Calculated properties

compound, space group, method, result, lab value
half-Heusler HfPdSn, No. 216, r2SCAN+rVV10, density 10.71 g/cm³; energy above competing phases -148 meV/atom; cohesive energy 5.65 eV/atom, -
CrV2O7, No. 5, r2SCAN+U, density 3.47 g/cm³, -
LaAcAl6, No. 187, r2SCAN, density 4.67 g/cm³; energy above competing phases 8 meV/atom; cohesive energy 4.07 eV/atom; states at Fermi level 0.39 per eV per atom, -
LaNiAsO, No. 129, PBE, density 6.78 g/cm³; energy above competing phases -45 meV/atom; cohesive energy 5.65 eV/atom; states at Fermi level 0.41 per eV per atom, -
KBiO3, Pn-3, r2SCAN, density 5.83 g/cm³; energy above competing phases 6 meV/atom; cohesive energy 3.61 eV/atom, -
YNiIn2, No. 63, r2SCAN, density 7.61 g/cm³; energy above competing phases -27 meV/atom; cohesive energy 3.93 eV/atom; states at Fermi level 0.41 per eV per atom, -
Ti4Ta2Ga2C5, No. 164, r2SCAN, density 7.85 g/cm³; energy above competing phases 27 meV/atom; cohesive energy 6.85 eV/atom; states at Fermi level 0.37 per eV per atom, -
SrAgAs, No. 194, PBE, density 5.87 g/cm³; energy above competing phases -75 meV/atom; cohesive energy 3.17 eV/atom; states at Fermi level 0.01 per eV per atom, -
Sr2FeTiO6, No. 123, r2SCAN+U, density 5.32 g/cm³; energy above competing phases 10 meV/atom; states at Fermi level 0.07 per eV per atom, -
RhIr2Te4Se2, No. 12, PBEsol, density 9.71 g/cm³; states at Fermi level 0.37 per eV per atom, -
Cu4HgCdS4, No. 5, r2SCAN, density 6.09 g/cm³; energy above competing phases 47 meV/atom; cohesive energy 3.20 eV/atom, -
PbGe13O28, No. 65, r2SCAN+rVV10, density 6.62 g/cm³; energy above competing phases 30 meV/atom; cohesive energy 5.04 eV/atom, -
stannic sulfide (SnS2), No. 227, r2SCAN+rVV10, density 4.36 g/cm³; energy above competing phases -84 meV/atom; cohesive energy 3.73 eV/atom, "SnS2 (P-3m1): cohesive energy = 3.49 eV per atom (heats of formation); SnS2 (berndtite, P-3m1): density = 4.5 g/cm³ (synthetic)"
Sc3Ni5, Cmmm, r2SCAN, density 6.34 g/cm³; energy above competing phases 122 meV/atom; cohesive energy 4.78 eV/atom; states at Fermi level 0.52 per eV per atom, -
Ag2ZnBr4, Fd-3m, PBEsol, density 5.59 g/cm³, -
Heusler LaAu2In, -, PBE, density 11.29 g/cm³; energy above competing phases -44 meV/atom; cohesive energy 3.87 eV/atom; states at Fermi level 0.49 per eV per atom, -
ThAlCN, No. 186, r2SCAN+rVV10, density 7.71 g/cm³; energy above competing phases 152 meV/atom; cohesive energy 6.59 eV/atom, -
Na3BiS4, No. 194, r2SCAN+rVV10, density 3.78 g/cm³; energy above competing phases 33 meV/atom; cohesive energy 3.20 eV/atom, -
Ca2(PO4)I, No. 57, r2SCAN, density 4.05 g/cm³; energy above competing phases 36 meV/atom; cohesive energy 5.38 eV/atom, -
Zr5C4N, No. 166, r2SCAN, density 6.67 g/cm³; energy above competing phases 10 meV/atom; cohesive energy 7.59 eV/atom; states at Fermi level 0.16 per eV per atom, -
c-trizirconium tetranitride, No. 220, r2SCAN+rVV10, density 7.10 g/cm³; energy above competing phases 41 meV/atom; cohesive energy 7.14 eV/atom, density = 7.15 g/cm³ (cubic (c-Zr3N4))
tantalum oxide phosphate (TaO(PO4)), No. 15, r2SCAN, density 5.45 g/cm³; energy above competing phases 20 meV/atom; cohesive energy 6.44 eV/atom, -
CeHTe, No. 194, r2SCAN+rVV10, density 6.81 g/cm³; cohesive energy 4.39 eV/atom, -
ZnNiF6, R-3, r2SCAN+rVV10, density 4.61 g/cm³; energy above competing phases -99 meV/atom; cohesive energy 3.58 eV/atom, -
Ba3YTe2Se3, P63/mcm, r2SCAN+rVV10, density 5.66 g/cm³; cohesive energy 4.79 eV/atom; states at Fermi level 0.057 per eV per atom, -
ErNbRu2, No. 225, PBEsol, density 11.56 g/cm³; states at Fermi level 0.18 per eV per atom, -
Ag3RhBr6, No. 14, r2SCAN, density 6.09 g/cm³; energy above competing phases 39 meV/atom; cohesive energy 2.67 eV/atom, -
Ba3Ag4S5, No. 166, r2SCAN+rVV10, density 5.54 g/cm³; energy above competing phases 11 meV/atom; cohesive energy 4.18 eV/atom, -
LiScO2, I41/amd, r2SCAN, density 3.44 g/cm³; energy above competing phases -67 meV/atom; cohesive energy 6.07 eV/atom, -
Ti2Ge2SbSe, No. 129, r2SCAN, density 6.82 g/cm³; energy above competing phases 25 meV/atom; cohesive energy 4.35 eV/atom; states at Fermi level 0.28 per eV per atom, -
CaY2Se4, No. 74, r2SCAN, density 4.46 g/cm³; energy above competing phases 15 meV/atom; cohesive energy 5.14 eV/atom, CaY2Se4 (Yb3Se4 type): density = 4.47 g/cm³ (X-ray)
TmAgSe2, No. 19, r2SCAN, density 7.48 g/cm³; energy above competing phases 2 meV/atom, "density = 7.35 g/cm³ (orthorhombic, AgErSe2 type, X-ray density)"